Within DFT-r2SCAN, ThHf2O6 (P-31m) (remark: doubtful) is found to have a hole mass (harmonic mean over directions) of 1.896 m_e.
InGaS2Te (Imm2) was studied in DFT (LDA) (remark: doubtful), where its hole mass (harmonic mean over directions) equals 1.785 m_e.
SnGeSi2O8 (Pmmm) (+1.5% uniaxial strain along [010]) was studied in DFT-PBEsol, where its hole mass (harmonic mean over directions) equals 1.356 m_e, its energy relative to the unstrained cell equals 2.605 meV/atom and its uniaxial stress, positive in tension equals 6.222 GPa.
Within revTPSS, LaScB2S6 (R-3) is found to have a hole mass (harmonic mean over directions) of 0.697 m_e.
Within DFT-PBE, ScIn2GaO6 (R3) (remark: doubtful) is found to have a hole mass (harmonic mean over directions) of 1.952 m_e.
BiNbO4 (Cmmm) was studied in mBJ, where its hole mass (harmonic mean over directions) equals 0.403 m_e.
Within PBE+D3(BJ), In2Si2O7 (C2/m) (remark: doubtful) is found to have a hole mass (harmonic mean over directions) of 2.068 m_e.
Within rev-vdW-DF2, Sn4AsF4Cl (Cm) (remark: doubtful) is found to have a hole mass (harmonic mean over directions) of 0.441 m_e.
Within LAK, Hf2TiSiO8 (I-4m2) is found to have a hole mass (harmonic mean over directions) of 4.658 m_e.
Within DFT-PBEsol, paraelectric LiTaO3 is found to have a hole mass (harmonic mean over directions) of 1.698 m_e.
Within DFT-PBE, GeSiO4 (Fmmm) (at 6 GPa) (remark: doubtful) is found to have a hole mass (harmonic mean over directions) of 1.702 m_e.
GeSiAs2Cl2 (C2) was studied in PBE+D3(BJ) (remark: doubtful), where its hole mass (harmonic mean over directions) equals 0.761 m_e.
Within DFT-PBE, LaAlO3 (I4/mcm) is found to have a hole mass (harmonic mean over directions) of 1.401 m_e.
GeF2 (Pnma) was studied in rev-vdW-DF2 (remark: doubtful), where its hole mass (harmonic mean over directions) equals 7.227 m_e.
Within DFT (LDA), Tl3AsSe2S (Cm) (remark: doubtful: the gap is so narrow that the bands may be inverted) is found to have a hole mass (harmonic mean over directions) of 0.280 m_e.
NaLiS2 (P63/mmc) was studied in DFT-PBEsol, where its hole mass (harmonic mean over directions) equals 0.716 m_e, its elastic constant C11 equals 57.67 GPa, its elastic constant C12 equals 26.48 GPa, its elastic constant C13 equals 15.45 GPa and its elastic constant C33 equals 61.14 GPa.